| crystal | system | functional | remark | binding energy E_b of the yttrium 3d5/2 level with respect to the vacuum level of the surface without adsorbates (calibrated to one measured line) [eV] |
|---|---|---|---|---|
| bare bixbyite Y2O3(111) | surface Y atom (bonded to 5 O, and to Cl of the adsorbate; 0.9 Å below the adsorbate-free surface's top heavy atom; one of 3 alike) beside reacted HCl (split into Cl (on Y) and H (on O)), coverage 0.52 per nm² | PBEsol ΔSCF on r²SCAN+rVV10 geometries | its lab check passed, but had no case like this; its calibration, in a metal, may not carry over; other products may be lower; less sure for a transition metal in a compound | 160.97 |